Computed values

1. amorphous Si6As9S85: a learned potential density 2.103 g/cm³, number density 35.50 atoms/nm³, mean coordination 2.209
2. amorphous Si22Ge19As7Se52: r²SCAN with HSE06's shift (remark: a learned potential made the glass) refractive index at 1550 nm 2.654
3. amorphous (HfO2)0.53(TiO2)0.19(GeO2)0.17(ZrO2)0.11: r²SCAN with HSE06's shift (remark: a learned potential made the glass) computed Tauc gap 4.39 eV, refractive index at 633 nm 2.119
4. amorphous Si50Al31Zr19 oxide: r²SCAN with HSE06's shift (remark: a learned potential made the glass) computed Tauc gap 5.80 eV, refractive index at 633 nm 1.676
5. amorphous (In2O3)0.29(ZnO)0.387(SnO2)0.323: r²SCAN+rVV10 (remark: a learned potential made the glass) density 6.459 g/cm³, Young's modulus 104 GPa, mean coordination of the cations 5.26, mean bond length 2.089 Å, formation energy -1.72 eV/atom
6. amorphous 57.4HfO2·40ZrO2·2.6Al2O3: r2SCAN (remark: a learned potential made the glass) static dielectric constant 19.8
7. amorphous Ge18As9Te59.9Se13.1: a learned potential density 5.132 g/cm³, number density 29.00 atoms/nm³, mean coordination 2.558
8. amorphous Si0.66Zr0.22Ba0.12O0.481N0.933: r²SCAN with HSE06's shift (remark: a learned potential made the glass) computed Tauc gap 3.55 eV, refractive index at 633 nm 2.075
9. amorphous 56.8SnO2·16.7In2O3·19.8HfO2·6.8Ga2O3: r²SCAN+rVV10 (remark: a learned potential made the glass) density 6.993 g/cm³, Young's modulus 125 GPa, mean coordination of the cations 5.85, mean bond length 2.088 Å, formation energy -2.11 eV/atom
10. amorphous Ge21Si21Te27Se31: r²SCAN+rVV10 (remark: a learned potential made the glass) density 4.315 g/cm³, Young's modulus 20.2 GPa, mean coordination 2.82, mean bond length 2.490 Å, formation energy -0.126 eV/atom
11. amorphous Ge15Te42Se43: r²SCAN with HSE06's shift (remark: a learned potential made the glass) refractive index at 1550 nm 3.440
12. amorphous Ge48As11Te27Se14: r²SCAN with HSE06's shift (remark: a learned potential made the glass; this method failed a lab check: Tauc gap, between like materials) computed Tauc gap 0.379 eV